Formula; Space group; System; Method; Remark; Result
*CCCH(O)O → *CCCHO + *O over Mo(321); -; -; rev-vdW-DF2; not checked against measurements; ΔE_rxn (species adsorbed separately) -1.53 eV
wurtzite AlN co-doped with Zn (4.17% of cation sites) and Hf (4.17% of cation sites); -; stress-free, one quasi-random Al44Zn2Hf2N48 cell, single domain; LDA; not checked against measurements; "e33 1.77 C m⁻²; e31 -0.68 C m⁻²; e15 -0.36 C m⁻²; effective piezoelectric stress coefficient e31,f of a clamped film -1.30 C m⁻²"
wurtzite GaN; P63mc; As on N's site, charge +1, spin 1/2, about C1 symmetry, nucleus: N with 4 Ga at 1.93 to 1.97 Å, 3.2 Å from the atom with the most spin; DD-PBE0 on HSE06 geometries; the sign means little, as η is near 1; quadrupolar coupling constant CQ for nitrogen-14 -0.37 MHz
InGaZnO4 quenched into the amorphous state at 3 K ps⁻¹; -; "O atom (bonded to 1 In and 2 Ga; 2.93 Å from the defect) at interstitial H (charge -1; as H on metal; nearest metals Zn at 1.7 Å, Zn at 1.9 Å, In at 2.2 Å, Ga at 2.7 Å and Ga at 3.1 Å)"; LAK on r2SCAN geometries; "such values missed their lab check; a learned potential made the glass; usually not the lowest form at this charge; includes a lasting rearrangement of the glass"; C_Q(¹⁷O) 5.32 MHz
zinc-blende gallium arsenide; F-43m; point defect Mn_Ga, charge -1, 5 unpaired electrons, no free-carrier scattering, 1e20 defects/cm³; PBEsol (partly with r2SCAN force constants) + T-matrix and Boltzmann transport; "the same calculation in r2SCAN missed its lab check on dopants that give free carriers; leaves out scattering by the defect's spin or reorientation"; LTC at 300 K with the defect modelled solely by its mass difference ΔM 35.3 W m-1 K-1
gas-phase reaction In(iBu)3 → InH(iBu)2 + Me2C=CH2; -; -; transition-state theory on ωB97M-V//PBE0-D3(BJ); not checked against measurements; "log10 of the first-order rate coefficient at the high-pressure limit, in s⁻¹, at 200 °C -1.8; log10 of the first-order rate coefficient at the high-pressure limit, in s⁻¹, at 300 °C 0.8; log10 of the first-order rate coefficient at the high-pressure limit, in s⁻¹, at 400 °C 2.6"
monolayer of MoS2, then modified (S replaced by O: 2.9 per nm²); -; recoil ejection of MoO from the surface, kick along the outward normal to the group MoO as a whole with ligands that it shared with its neighbours, which has 4 Mo-S, 1 Mo-O and 2 O-Mo bonds to the surface and whose Mo lies 1.66 Å below the highest atom, 1.40 nm² cell at 0 K, one trajectory after a recoil of 19.29 eV; r2SCAN molecular dynamics; -; "potential energy gain after 95.3 fs 12.81 eV; potential energy gain after 118.99 fs 13.37 eV; potential energy gain after 144.76 fs 12.83 eV; potential energy gain after 183.36 fs 12.77 eV; potential energy gain after 220.67 fs 13.24 eV"
AlIr; Pm-3m; V_Ir–F complex, F next to 6 Al; PBEsol on rescaled r2SCAN geometries; "not checked against measurements; the real crystal is probably full of vacancies, unlike this ideal one"; "vacancy trapping energy of interstitial fluorine neglecting zero-point energy (positive when trapping is favorable) 3.60 eV; energy released when the vacancy captures an interstitial F atom (positive if exothermic, with r²SCAN zero-point correction) 3.63 eV"